Simulation summary

Crystal; Symmetry; Case; Theory; Result
Sb2Te3 (diantimony tritelluride); C2/m; temperature: 600, carriers: electrons, doping: 19; r²SCAN; "share of polar phonons in the pure crystal's scattering of electrons at 600 K 90 %; rate at which polar phonons scatter electrons in the pure crystal at 600 K 64.1 per ps; conductivity with 10¹⁹ electrons per cm³ at 600 K by AMSET 179 S/cm; electrons' deformation potential 1.3 eV; electronic permittivity, as AMSET was given it 27.8"
GaGe2Si2As(104) surface; P2_12_12_1; -; r²SCAN; surface energy 1.00 J/m²